DFT results

Compound & Case & Functional & Remark & Result \\
\hline
NbCl$_{5}$ on the Si-terminated (10$\bar{1}$2) surface of NbSi$_{2}$ precovered with 5.2 I/nm² & cell cross-section 1.53 nm^2 & rev-vdW-DF2 & - & shortest adsorbate-to-substrate Cl–Si bond distance 2.45 Å; length of the longest Nb-Cl bond within the adsorbed species 2.53 Å \\
atomic Cl adsorbed on Si-terminated C54-TiSi2(111) precovered with 3.9 (Cp) per nm² & cell cross-section 1.82 nm^2 & rev-vdW-DF2 & the surface itself rearranges; the layer has a lower arrangement that the search missed & shortest adsorbate-to-substrate Cl–Si bond distance 2.39 Å; shortest adsorbate-to-substrate Cl–Ti bond distance 2.46 Å \\